DFT results

tetragonal CaZn<sub>2</sub>Al<sub>2</sub> (I4/mmm), (100) single crystal, in-plane transport perpendicular to [010], fully diffuse surface scattering (p = 0); r2SCAN + a Boltzmann size-effect model (remark: not checked against measurements; its bulk resistivity comes from a calculation that missed its lab check); electrical resistivity as a 5 nm thin film at 295 K 17.6 micro-ohm cm; electrical resistivity as a 10 nm thin film at 295 K 14.5 micro-ohm cm; electrical resistivity as a 20 nm thin film at 295 K 12.6 micro-ohm cm
pair of neutral Y and Zr atoms in vacuum, zero of energy at infinitely separated atoms, lowest electronic state obtained; scalar-relativistic CCSD(T) (remark: not checked against measurements); potential energy of interaction with the atoms 1 Å apart 203.7 eV; potential energy of interaction with the atoms 1.1 Å apart 132.9 eV; potential energy of interaction with the atoms 1.2 Å apart 86.57 eV; potential energy of interaction with the atoms 1.3 Å apart 56.68 eV; potential energy of interaction with the atoms 1.4 Å apart 36.84 eV; potential energy of interaction with the atoms 1.5 Å apart 23.61 eV
gaseous AlBrI⁻, singlet, anion of: bromoiodoaluminium; ωB97X-D3(BJ); r(Al-Br) 2.441 Å; r(Al-I) 2.690 Å; angle subtended at Al by Br and I 98 deg
splitting of a free MoO<sub>2</sub>I molecule into neutral MoO<sub>2</sub> and I fragments; CCSD(T)//ωB97X-D3(BJ) (remark: not checked against measurements; some of this molecule's thresholds have a large triples correction); bond dissociation energy (BDE) at 0 K 3.24 eV
gas-phase ligand exchange Ir(hfac)(CO)2 + AlH3 → IrH(CO)2 + AlH2(hfac), hfac: hexafluoroacetylacetonate; PW6B95-D3(BJ)//ωB97X-D3(BJ) (remark: not checked against measurements); enthalpy of the singlet transition state for step 1 of 2 relative to the separated reactants at 298 K -27.7 kJ mol⁻¹
gaseous TiF3, name: titanium trifluoride; ωB97M-V//ωB97X-D3(BJ); proportion of Ti 3d character in the vertically ionised molecular orbital 74 %; proportion of Ti 4s character in the vertically ionised molecular orbital 15 %; proportion of F 2p character in the vertically ionised molecular orbital 5 %; hole-orbital weight outside the occupied free-atom shells (vertical ionization) 6 %; rms radius of the hole orbital for vertical ionization 1.1 Å
the gas-phase dissociation La(iPrCp)2⁺ (rearranged) → La(iPrCp) + iPrCp⁺ (rearranged); ωB97M-V//ωB97X-D3(BJ) (remark: not checked against measurements; a ground state's spin is unsure; spin-contaminated); E<sub>diss</sub> at 0 K 7.29 eV
densified SiO<sub>2</sub> glass, one H2 molecule, bottleneck of one cell, ring = 8 Si + 8 O, d(bottleneck center–nearest atom) = 1.92 Å in the unperturbed host, guest–host d<sub>min</sub> = 2.18 Å for H···O; rev-vdW-DF2 on r2SCAN+rVV10 geometries (remark: not checked against measurements; the glass is a bond-switching model); permeation barrier (highest point on the lowest-barrier path through the glass, relative to the free gas) 0.86 eV; overall diffusion barrier along the optimal minimum-energy path (MEP) through the glass, referenced to the lowest-energy site 1.00 eV
half-monolayer (2×1) phase of O in triply coordinated sites on Mo(110), Cl atom (in BCl2; bonded to B) of reacted BCl3 (split into BCl2 (on Mo and O) and Cl (on Mo)), surface concentration Γ = 0.89 nm⁻²; PBEsol ΔSCF on r2SCAN+rVV10 geometries (remark: not checked against measurements; other products may be lower); Cl 2p3/2 CLS vs. B-bonded Cl in gas-phase BCl<sub>3</sub> (WF of the adsorbate-free surface added) -1.46 eV
beta-gallium oxide (C2/m), Ni<sub>Ga</sub>, 6-fold O-coordinated Ga site, mean distance 2.00 Å, total magnetic moment 0 μB for q = +1 and 1 μB for q = 0; HSE06 hybrid DFT (remark: the host also self-traps holes; such energies were too low in their lab check); vertical optical transition energy for hole ionization at q = +1 2.07 eV
RP-phase Sr<sub>2</sub>TiO<sub>4</sub> co-doped with 2 K at the Sr site and 2 Ta at the Ti site per 4 f.u., lowest arrangement found, stress-free, space group P4mm, the ideal Ruddlesden-Popper cell's axes a ≤ b; DFT-LDA (remark: the same calculation in r2SCAN+rVV10 missed its lab check; functionals disagree on whether it's polar; the cell is polar, so this may be a frozen ferroelectric's response; its symmetry isn't settled); soft phonon frequency for polarization along a 39 cm-1; ω<sub>soft</sub> (E ∥ b) 39 cm-1; wavenumber of the soft transverse optical phonon polarised along c 124 cm-1; soft-mode fraction of the ionic dielectric tensor component ε<sub>ion</sub>,aa 0.79; ratio of the soft-mode dielectric strength to the ionic permittivity along b 0.79; c-axis soft-mode contribution normalized to the c-axis ionic dielectric constant 0.16
the gas-phase dissociative electron attachment e⁻ + MoH2F3 → MoHF3 + H⁻; PBE0-D3(BJ)//ωB97X-D3(BJ) (remark: not checked against measurements); thermodynamic threshold energy at 0 K 1.09 eV